r2SCAN predicts that K3LuV2O8 [No. 164] has an elastic stiffness C11 of 126 GPa, an elastic stiffness C12 of 33.1 GPa, an elastic stiffness C13 of 18.7 GPa, an elastic stiffness C33 of 84.8 GPa, an elastic stiffness C44 of 16.1 GPa and an elastic stiffness C14 of -6.6 GPa.

r²SCAN+rVV10 gives ZnAl2TeSe3 [No. 1] an elastic stiffness C44 of 37.5 GPa, an elastic stiffness C55 of 37.4 GPa, an elastic stiffness C66 of 36.0 GPa, an elastic stiffness C14 of 0.6 GPa, an elastic stiffness C15 of -4.1 GPa and an elastic stiffness C16 of 3.3 GPa.

r2SCAN predicts that Ca2ZnZrS5 [No. 36] has an elastic stiffness C11 of 130 GPa, an elastic stiffness C12 of 26.0 GPa, an elastic stiffness C13 of 19.3 GPa, an elastic stiffness C22 of 99.5 GPa, an elastic stiffness C23 of 31.1 GPa and an elastic stiffness C33 of 47.5 GPa.

r2SCAN predicts that WFe2P12 [No. 60] has an elastic stiffness C11 of 361 GPa, an elastic stiffness C12 of 68.8 GPa, an elastic stiffness C13 of 63.1 GPa, an elastic stiffness C22 of 331 GPa, an elastic stiffness C23 of 63.8 GPa and an elastic stiffness C33 of 358 GPa.

r²SCAN+rVV10 gives C22H42Si2 [No. 2] an elastic stiffness C24 of -1.4 GPa, an elastic stiffness C25 of -2.8 GPa, an elastic stiffness C26 of 2.8 GPa, an elastic stiffness C34 of -3.9 GPa, an elastic stiffness C35 of -4.1 GPa and an elastic stiffness C36 of 3.2 GPa.

r2SCAN gives LaRh2GeP [No. 129] an elastic stiffness C11 of 218 GPa, an elastic stiffness C12 of 105 GPa, an elastic stiffness C13 of 134 GPa, an elastic stiffness C33 of 219 GPa, an elastic stiffness C44 of 80.8 GPa and an elastic stiffness C66 of 47.8 GPa.

r2SCAN predicts that ScAg2Ga [P63/mmc] has an elastic stiffness C11 of 156 GPa, an elastic stiffness C12 of 88.8 GPa, an elastic stiffness C13 of 55.3 GPa, an elastic stiffness C33 of 171 GPa and an elastic stiffness C44 of 34.7 GPa.

r2SCAN predicts that TiTa2Ir [No. 40] has an elastic stiffness C11 of 457 GPa, an elastic stiffness C12 of 131 GPa, an elastic stiffness C13 of 130 GPa, an elastic stiffness C22 of 371 GPa, an elastic stiffness C23 of 195 GPa and an elastic stiffness C33 of 367 GPa.

r2SCAN gives Sr2CuRh3O8 [No. 8] an elastic stiffness C46 of -6.2 GPa.

r2SCAN gives EuTl2 [No. 194] an elastic stiffness C11 of 71.3 GPa, an elastic stiffness C12 of 37.5 GPa, an elastic stiffness C13 of 19.2 GPa, an elastic stiffness C33 of 52.1 GPa and an elastic stiffness C44 of 29.7 GPa.

r2SCAN predicts that TbCo3B2 [No. 191] has an elastic stiffness C11 of 404 GPa, an elastic stiffness C12 of 99.6 GPa, an elastic stiffness C13 of 132 GPa, an elastic stiffness C33 of 339 GPa and an elastic stiffness C44 of 143 GPa.

r2SCAN predicts that Zr4Ir3Pd [No. 6] has an elastic stiffness C44 of 76.9 GPa, an elastic stiffness C55 of 45.2 GPa, an elastic stiffness C66 of 56.6 GPa, an elastic stiffness C15 of -3.4 GPa, an elastic stiffness C25 of -3.4 GPa and an elastic stiffness C35 of 0.1 GPa.